A surface Si atom (bonded to 3 Si, and to Cl of the adsorbate; 0.4 Å below the adsorbate-free surface's top heavy atom) beside intact adsorbed AlMe2Cl on bare Si(100), with buckled dimers (p(2×2)) (coverage 0.85 per nm²) was studied in HSE06 ΔSCF on r2SCAN+rVV10 geometries (remark: its lab check passed, but had no case like this; partly dissociated, with a bond stretched by over 18%; at best metastable, as a reacted form is lower), where its Si 2p3/2 core-electron binding energy (CEBE) from the adsorbate-free substrate's vacuum level on a scale anchored to one measured line equals 105.15 eV and its ΔE_B(Si 2p3/2) relative to the substrate line equals 0.85 eV.
Within ωB97M-V//ωB97X-D3(BJ), the gas-phase dissociation H2S2⁺ → SH⁺ + SH (parent molecule: disulfane) (remark: not checked against measurements) is found to have a dissociation energy (T = 0 K) of 4.13 eV.
the reaction 3/2 MoSi2(s) + MoO2Br2(g) → 1/2 Mo5Si3(s) + SiO2(s) + 1/2 SiBr4(g) was studied in optB88-vdW//rev-vdW-DF2 (remark: this method missed its lab check, putting depositions too far uphill), where its electronic contribution to the reaction energy equals -4.32 eV, its ΔG_rxn (200 °C, each gas at 1 bar) equals -3.65 eV, its ΔG_rxn (300 °C, each gas at 1 bar) equals -3.52 eV and its ΔG_rxn (400 °C, each gas at 1 bar) equals -3.40 eV.
The etch step HCl(g) → Cl (on 1 Ga) + H (on 1 O) (HCl splitting its H-Cl bond, starting over Zn and O) on amorphous InGaZnO4 slab with an areal density of 6.9 OH per nm² (surface area of 1.16 nm² per cell) was studied in ωB97M-V//r2SCAN+rVV10 (remark: not checked against measurements; one patch of a glass that a learned potential made; the surface is metastable, as it has a lower form), where its reaction energy ΔE_r from the isolated reactants to the product equals -1.10 eV.
Within transition-state theory on rev-vdW-DF2//r2SCAN+rVV10, the reaction O-H* + O-Zr(NEtMe)3* → (O)2Zr(NEtMe)2* + HNEtMe (later ligand exchange; following O-H* + Zr(NEtMe)4 → O-Zr(NEtMe)3* + HNEtMe; the grafted Zr is bonded to one O of the surface) on amorphous SiO2 with 4.1 OH per nm² (1.45 nm² cell) (remark: r2SCAN+rVV10 missed its lab check on barriers; may be largely strain; one patch of a glass that a learned potential made) is found to have a log k (base 10, s⁻¹), 100 °C of 11.8 and a log k (base 10, s⁻¹), 200 °C of 12.0.
Within transition-state theory on optB88-vdW//r2SCAN+rVV10, tricarbonyl(trimethylenemethane)ruthenium adsorbed on a full inhibitor layer of trichloro(propyl)silane (bound by Si(nPr)Cl3 → SiC3H7Cl* + 2 Cl*; 1.3 per nm²), less one molecule per cell, on bare ruthenium(0001) (cell footprint 1.57 nm², gas pressure set to 10 Pa) (remark: not checked against measurements; with estimated vibrations) is found to have a log₁₀ of the equilibrium fractional surface coverage of the undissociated molecule at 250 °C, reactions excluded of 0.0.
one additional Mo atom in an amorphous SiO2 network carrying one OH group per six Si atoms (q = 0, average of the lowest-energy sites of the cells) was studied in DD-PBE0 on r2SCAN geometries (remark: not checked against measurements; the glass is a bond-switching model; this method may prefer other sites), where its solution energy with a gas-phase Mo atom as reference equals -2.14 eV.
the SiH3 adsorbate on a tetragonal MoSi2(112) slab with Si termination and a pre-existing O adlayer of 12.1 atoms nm⁻² (in-plane cell area 1.24 nm²) was studied in rev-vdW-DF2 (remark: the surface itself rearranges; the layer has a lower arrangement that the search missed; may include a further rebuilding of the surface), where its net Bader charge of the adsorbate equals -0.03 e, its adsorbate-induced work function change equals -0.11 eV and its highest harmonic vibrational frequency of the adsorbate equals 2204 1/cm.
a Si vacancy near the interface of pseudomorphic Si0.5Ge0.5 on Si(001) (2.0 Å into the Si from interface 1, at a site bonded to 4 Si, Fermi level at the VBM of Si0.5Ge0.5, against Si) was studied in HSE06 (remark: one site in one model; not checked against measurements), where its E_f (q = -2) equals 4.60 eV.
Within r2SCAN + Boltzmann transport (3- and 4-phonon and isotope scattering), argutite (GeO2) (T = 300 K, BTE-RTA) is found to have a phonon mean-free-path threshold below which 10% of heat conduction occurs of 10 nm, a phonon mean-free-path threshold below which 50% of heat conduction occurs of 70 nm and a phonon mean-free-path threshold below which 90% of heat conduction occurs of 1000 nm.
F on O's site next to interstitial F in bixbyite In2O3 (Ia-3) (charge +1, spin 1/2, about C1 symmetry, nucleus: In with 5 O at 2.10 to 2.23 Å and 1 F at 2.16 Å, 2.23 Å from the atom with the most spin) was studied in r2SCAN on HSE06 geometries (remark: the isotropic part lacks core polarization), where its A_iso(¹¹⁵In) equals -156 MHz and its ¹¹⁵In dipolar hyperfine coupling T (A∥ = A_iso + 2T) equals 4.16 MHz.
An O atom (in CH3O3S; bonded to S, and to 2 La of the surface; accepting an H bond from O) of the adsorbed product of the step OH* + MeSO3H → O3SMe* + H2O on hydroxylated hexagonal La2O3(0001) with a surface OH concentration of 10.0 × 10¹⁴ cm⁻² (0.83 nm⁻² coverage) was studied in PBEsol ΔSCF on r2SCAN+rVV10 geometries (remark: its lab check passed, but had no case like this; one of several forms of this termination; the surface is metastable, as it has a lower form; the product may have lower forms; a little less sure, as it converged slowly), where its O 1s core-electron binding energy (CEBE) from the adsorbate-free substrate's vacuum level on a scale anchored to one measured line equals 536.12 eV.
Within ωB97M-V//ωB97X-D3(BJ), the gas-phase ion-pair formation e⁻ + PdCl2(PMe3) → PdCl(PMe3)⁺ + Cl⁻ + e⁻ (remark: not checked against measurements) is found to have a 0 K thermochemical threshold energy of 6.85 eV.
Within PBE0-D3(BJ), the gas-phase reaction AlEt2Cl → AlEt2 + Cl is found to have an Al-Cl bond length to the leaving ligand in the reactant of 2.116 angstrom, a total Wiberg-Mayer bond order to the leaving ligand of 0.94, an inverse compliance constant of the breaking bond of 231 N/m, a sum of Bader atomic charges over the leaving ligand in the reactant of -0.83 e and an unrelaxed electronic dissociation energy of 511 kJ mol⁻¹.
Within detailed balance with unit sticking on r2SCAN+rVV10//rev-vdW-DF2, N2H4 adsorbed on the Rh(211) surface (remark: the same calculation in rev-vdW-DF2 missed its lab check on binding energies; the slab's lower magnetic state isn't used) is found to have a desorption rate constant at 200 °C, log10(k/s⁻¹) of -3.3, a desorption rate constant at 300 °C, log10(k/s⁻¹) of 0.2 and a desorption rate constant at 400 °C, log10(k/s⁻¹) of 2.6.
N on O's site in amorphous In-Ga-Zn oxide (In:Ga:Zn = 4:2:3) (at an O site originally bonded to Ga at 1.89 Å, Ga at 1.92 Å, In at 2.29 Å, In at 2.30 Å, Fermi level at the conduction band minimum, against ½N2 and ½O2) was studied in DD-PBE0 (remark: a learned potential made the glass; not checked against measurements, and a related check on crystals missed; one site in one model), where its E_f (q = +1) equals 5.40 eV and its E_f (q = -1) equals 3.21 eV.
Within scalar-relativistic MP2, a two-atom system of uncharged Cu and Bi in free space (lowest-energy state found, with respect to the isolated atoms) (remark: not checked against measurements) is found to have a pair interaction energy at an interatomic distance of 0.8 Å of 520.8 eV, a pair interaction energy at an interatomic distance of 0.9 Å of 322.9 eV and a pair interaction energy at an interatomic distance of 1 Å of 201.8 eV.
Within rev-vdW-DF2, (CH3)2AlCl adsorbed on unterminated Nb(110) (molecular adsorption, coverage 0.81 nm⁻²) (remark: the same calculation in r2SCAN+rVV10 missed its lab check; counts from the monomer, though the vapour can be largely dimers; at best metastable, as a reacted form is lower in r2SCAN+rVV10) is found to have an E_ad (negative values indicate attraction to the surface) of -1.95 eV.
Within r2SCAN+rVV10//rev-vdW-DF2, PH3 adsorbate on Mo3Si(110), Si-terminated (remark: the same calculation in rev-vdW-DF2 missed its lab check) is found to have an adsorption energy, with more negative values meaning stronger binding of -1.42 eV.
Within r2SCAN + Kubo-Greenwood on PBEsol geometries, randomly placed O atoms on C sites in TaC (Fm-3m) (2.9 per 100 lattice sites, or 6% of the C sites, atoms at rest, averaged over directions) (remark: not checked against measurements) is found to have a residual resistivity ρ_0 of 30.7 μΩ cm and a concentration-normalised residual resistivity of the defects of 11 μΩ cm per % of sites.
polar Pca2₁ ZrO2 containing Ga on 6.25% of cation sites together with compensating O-site vacancies on 1.56% of O sites ((001) film with ε_xx = ε_yy = +3% in the film plane, one quasirandom Zr30Ga2O63 supercell, monodomain, index 1 for the long axis, index 3 for the polarization direction relative to fluorite) was studied in PBEsol (remark: not checked against measurements; the polar phase is strongly distorted), where its effective piezoelectric coefficient d33,f of a clamped film along the film normal equals -6.84 pm/V.
Within LAK on r2SCAN geometries, an In atom (bonded to 6 O; 2.87 Å from the defect) at interstitial H (charge -1; as H on metal; nearest metals Ga at 1.7 Å, In at 1.7 Å, Ga at 2.6 Å, In at 2.9 Å and In at 3.4 Å) in amorphous In-Ga-O with In:Ga = 3:1 (remark: such values missed their lab check, which had only other elements; a learned potential made the glass; usually not the lowest form at this charge; includes a lasting rearrangement of the glass; the sign means little, as η is near 1) is found to have a quadrupole coupling constant C_Q of ¹¹⁵In of 130 MHz.
a dangling bond on an N atom bonded to two Si and one Ga, near Si3N4/polar-Al0.25Ga0.75N interfaces (1.1 Å into the amorphous Si3N4 from interface 1, the metal face, (0001), of Al0.25Ga0.75N against Si3N4, total charge 0, reaction: N• + H2 → N-H + H) was studied in r2SCAN (remark: one path at one site in one model; the released atom ends up bonded, not free; more than one step, with one saddle converged; only H's modes are counted; not checked against measurements), where its zero-point energy correction to the forward activation energy, with hydrogen equals -0.018 eV, its zero-point energy correction to the forward activation energy, with deuterium equals -0.012 eV, its zero-point energy correction to the reverse barrier for hydrogen equals -0.022 eV, its change in reverse barrier height due to zero-point energy, D case equals -0.016 eV, its zero-point energy of the products minus that of the reactants, with hydrogen equals 0.004 eV and its zero-point energy correction to the reaction energy, with deuterium equals 0.003 eV.
A defect pair of a Ti-for-Ta substitution and a Ta-site vacancy in θ-TaN (P-6m2, #187) (in the lowest-lying minimum on its diffusion path) was studied in PBEsol (remark: not checked against measurements), where its trace of the relaxation volume tensor equals -5.5 Å3, its m_loc (solute) equals 0.0 Bohr magnetons and its change in total magnetic moment due to the defect equals 0.0 Bohr magnetons.